DFT results

HfTi4Nb [P21/m]; DFT (r2SCAN); electronic DOS at the Fermi energy: 1.23 per eV per atom
GaAu3Cu [No. 2]; DFT (r2SCAN); ρλ product along the least favorable axis: 14.7 ×10⁻¹⁶ Ω m²
K2NaAs2 [C2/c]; r²SCAN+rVV10; magnetic moment per atom: 0.20 μB/atom
Al4GaNi15 [No. 123]; DFT (r2SCAN); ρλ product along the least favorable axis: 14.4 ×10⁻¹⁶ Ω m²; current spin polarization: 4 %
TiTl2RbCl6 [No. 2]; r²SCAN+U+rVV10; ΔHf: -1.68 eV per atom
TlInCl2 [Amm2]; hybrid DFT (HSE06); calculated band gap Eg: 2.05 eV
orthorhombic Ni3Ta; DFT (r2SCAN); 400–700 nm absorption cross section per volume of a sphere in water in the small-particle limit: 8.8 μm²/μm³; 700–1350 nm absorption cross section per volume of a sphere in water in the small-particle limit: 3.6 μm²/μm³
Am2NpO6 [No. 164]; r²SCAN+U; ε″ (interband, 3 eV): 0.94; ε″ (interband, 5 eV): 4.0
MnBO3 [P-1]; r²SCAN+U shifted to the HSE06 gap; 589 nm refractive index along an indicatrix axis inclined at 28° to b: 1.52; principal refractive index at 589 nm (37° from a): 1.57; n at 589 nm along the indicatrix axis 25° from the crystallographic c axis: 2.73
Sr4YIn5 [P4/mmm]; DFT (r2SCAN); energy width ΔE of the hyperbolic window: 0.00 eV; avg. Im ε_inter for λ from 800 to 2500 nm: 25
Y4N2Te3 [No. 14]; r²SCAN+rVV10; valence-band separation Ev1 − Ev2: 0.15 eV
KSbSeS [No. 2]; r²SCAN+rVV10 shifted to the HSE06 gap; calculated absorption edge offset above Eg: 0.19 eV; E_onset (direct absorption, α = 10/μm): 2.71 eV; direct absorption coefficient at 589 nm: 0.93 per μm; η_max of an ideal 0.5 μm thick solar cell (direct transitions only): 18.0 %